Computed values

Formula, Symmetry, Case, Functional, Remark, Result, lab value
(11-20)-oriented Al2VHf3C2 surface, "P3m1, No. 156", 4.7 Å slab, r²SCAN, -, work function 3.57 eV, -
In6GaSn2, C2/m, "(100) surface, 18.6 Å film", r²SCAN, -, work function 4.09 eV, -
Sn3PtRh2La3, "P31m, No. 157", "V_Sn⁰, 27-atom host supercell", AM05, -, density of states within about 0.4 eV of the Fermi level 0.583 states/eV per atom, -
Ge4Zn2O4Br3Cl, "P1, No. 1", -, r2SCAN+rVV10, -, volume 18.4 Å³ per atom, -
MgY3Pd2CuAl2, Amm2, "(110) surface, 3.8 Å film", HSE06, doubtful: it includes the strain energy of another functional's geometry, surface energy 1.36 J/m², -
ZrBaSiO5, "C2/c, No. 15", "H_i⁰, 32-atom host supercell", r2SCAN+rVV10, -, net spin moment of the cell 1 μB, -
(10-10)-oriented Ni5Cr surface, "P-62m, No. 189", 14.7 Å slab, r²SCAN, -, density of states within about 0.2 eV of the Fermi level 0.967 states/eV per atom; spin polarisation near the Fermi level -29.83 %; largest spin moment on one atom 2.714 μB, -
SnNiTiS3, -, "Bi_Sn in a sheet, substitution level 1/6", PBEsol, doubtful, work function 4.46 eV, -
Ni2SiO4, "Fd-3m, No. 227", "Re_Si, substitution level 1/8", HSE06, doubtful, net spin moment of the cell 29 μB; largest spin moment on one atom 2.084 μB, -
Ir3VCa2, "P6_3/mmc, No. 194", "v_V⁰, 36-atom cell, μ_i = μ_i(pure element)", HSE06, doubtful: it includes the strain energy of another functional's geometry, defect formation energy 2.87 eV, -
W4Mo2TaNb2, "C2/m, No. 12", -, HSE06, doubtful: it includes the strain energy of another functional's geometry, energy of mixing from Nb2TaW6 and Nb2TaMo6 in the C2/m structure -1.069 meV/atom, -
Sc2C, "P-3m1, No. 164", "Nb_Sc, substitution level 1/18", PBEsol, -, density of states within about 0.4 eV of the Fermi level 0.843 states/eV per atom, -
Sc2SbSe, "C2/m, No. 12", -, optPBE-vdW, -, volume 23.2 Å³ per atom, -
Ti3Re8Al, P3m1, -, OFR2, -, theoretical band gap 0.00 eV, -
In4AuBa2Ge3, "P-4m2, No. 115", -, PET-MAD-S 1.6 (machine-learned potential), -, energy of formation -0.46 eV per atom, -
AlPtNb6, "Pm-3, No. 200", "Sn_Al, substitution level 1/4", OFR2, doubtful: it includes the strain energy of another functional's geometry, substitution energy 0.37 eV, -
NiMnSrGe2, "I-4m2, No. 119", "Sr_i⁰, 25-atom host supercell", r²SCAN, -, density of states within about 0.4 eV of the Fermi level 0.435 states/eV per atom; spin polarisation near the Fermi level -0.05 %; net spin moment of the cell 16.97 μB; largest spin moment on one atom 3.589 μB, -
chalcopyrite InCuS2, "I-42d, No. 122", "As_S, substitution level 1/16", HSE06, -, theoretical widest gap near the Fermi level 0.842 eV; theoretical gap between filled and empty levels 0.000 eV, "undoped InCuS2 (tetragonal, I-42d): band gap 1.5 eV (direct)"
(10-10)-oriented CoV2BaO8 surface, "P-3, No. 147", 8.9 Å slab, LDA, doubtful, ionization potential 7.12 eV, -
GaRu4Sc5, "P4/mmm, No. 123", "Cd_Ga, substitution level 1/4", PET-MAD-S 1.6 (machine-learned potential), -, substitution energy 0.77 eV, -
VPd2, -, "(100) film, about 12 Å thick, with Cu for the outermost Pd", r²SCAN, -, theoretical band gap 0.00 eV, -
GeSi3, Pmm2, "neutral Si vacancy (next to 1 Ge and 3 Si), 32-atom cell, Ge-rich", optB86b-vdW, doubtful: it includes the strain energy of another functional's geometry, defect formation energy 3.20 eV, -
Ru2Co5Ni3, P3m1, -, r²SCAN, -, density of states within about 0.4 eV of the Fermi level 0.976 states/eV per atom; spin polarisation near the Fermi level -34.48 %; largest spin moment on one atom 2.024 μB, -
(0001)-oriented Ag3Pd surface, "P6_3/mmc, No. 194", 11.6 Å slab, HISS, doubtful: it includes the strain energy of another functional's geometry, surface energy 0.88 J/m², -
Zn2Hg5Se2Te5, "Cm, No. 8", "In_Hg (site 5 of 5), substitution level 1/15", PBEsol, -, lattice constant a 7.687 Å; lattice constant b 4.463 Å; lattice constant c 25.55 Å; mean distance from the doped site to its 4 nearest neighbours 2.810 Å; change in volume per atom 0.548 %, -
CrLaAs2, -, "thin (11-20)-oriented layer, ≈8-Å-thick layer with the outermost La substituted by Y, indices in the ordered crystal's lattice basis", HSE06, -, density of states within about 0.2 eV of the Fermi level 0.143 states/eV per atom; spin polarisation near the Fermi level 22.90 %; largest spin moment on one atom 3.710 μB, -
(100)-oriented SrRbCl2Br surface, "P4/mbm, No. 127", 11.4 Å slab, PET-OMAD-S (machine-learned potential), -, surface energy 0.22 J/m², -
Sn2RbKS2O, "C2/m, No. 12", -, SCAN, -, mean electron mass 0.26 electron masses, -
(11-20)-oriented HfBaP2 surface, "R-3m, No. 166", 5.8 Å slab, PBEsol, -, work function 3.39 eV, -
Pt3B2, "R-3c, No. 167", -, r²SCAN, -, volume 12.3 Å³ per atom, -
Fe6Co2N, I4/mmm, "(101) surface, 4.1 Å film", PBEsol, -, density of states within about 0.2 eV of the Fermi level 1.030 states/eV per atom; spin polarisation near the Fermi level -41.83 %; largest spin moment on one atom 2.279 μB, -
(100)-oriented Cu2SrSiS4 surface, "I-42m, No. 121", 9.2 Å slab, SG4, -, ionization potential 4.84 eV, -